DFT results

- InFeRuNb (F-43m, #216), +3% (001) biaxial strain: DFT-LDA density of states within about 0.2 eV of the Fermi energy 0.333 states/eV per atom, Fermi-surface average of v_F 1.993 10⁵ m/s
- Au4CaSb2 (R-3m, #166): PET-MAD-S 1.6 (machine-learned potential) formation energy from the elements -0.30 eV/atom
- CSe2 (P42/mnm), at 2 GPa: HSE06+D3 computed bandgap energy 2.45 eV
- Ta2FeCu (P4/mmm), on the lattice of Hf2FeCu: DFT (PBEsol) density of states within about 0.2 eV of the Fermi energy 0.809 states/eV per atom, spin polarization ratio near the Fermi energy 37.73 %, Hill-averaged shear modulus G_H 31.65 GPa, isotropic Young's modulus in the Voigt–Reuss–Hill (VRH) scheme 88.34 GPa, elastic stiffness coefficient c11 194.1 GPa, elastic stiffness coefficient c12 106.4 GPa
- Ca3Au2Zn2Sb4 (P-3m1), +2.4% biaxial strain in the (0001) plane: r2SCAN meta-GGA V/N 26.5 Å^3/atom
- Fe2Zr2Ta3 (C2/m, #12): r2SCAN meta-GGA shortest Zr nearest-neighbour distance 2.631 Å, first-shell Zr bond distance (max.) 2.631 Å
- TiHfYKO6 (F-43m, #216), under 2 GPa: QSGW computed bandgap energy 4.90 eV
- Sc5SeO4 (R-3m): r2SCAN+D3(BJ)-ATM V/N 12.5 Å^3/atom
- SrSiS3 (Pm-3m, #221): TM computed bandgap energy 0.00 eV
- BiY2S2 (I4/mmm, #139): MACE-MPA-0 (machine-learned potential) V/N 27.9 Å^3/atom
- Ru2Co4Cu (R3m): optPBE-vdW density of states within about 0.2 eV of the Fermi energy 1.336 states/eV per atom, spin polarization ratio near the Fermi energy -23.21 %, largest single-site spin moment (m_max) 1.584 Bohr magnetons
- CrZr2HfC4 (C2/m, #12), keeping the HfTi2CrC4 lattice: PBEsol+DMFT highest long-lived on-site d-electron moment in the paramagnetic (PM) phase 0.816 Bohr magnetons, largest instantaneous d-shell magnetic moment 2.021 Bohr magnetons, quasiparticle mass renormalisation 1.594
- ZnMnLa2As2Se2 (P-4m2, #115): BLYP (remark: not the ground state) density of states within about 0.4 eV of the Fermi energy 0.700 states/eV per atom, largest single-site spin moment (m_max) 3.205 Bohr magnetons
- Rh3Ru5 (Im-3m, #229): HSE06 hybrid DFT (remark: doubtful: it includes the strain energy of another functional's geometry) formation energy from the elements 0.34 eV/atom
- FeLuSr2O6 (Fm-3m, #225): r2SCAN50 largest single-site spin moment (m_max) 3.541 Bohr magnetons
- VHf2S2Se4 (Cm, #8): rev-vdW-DF2 avg. NN distance at the V site (6 neighbors) 2.486 Å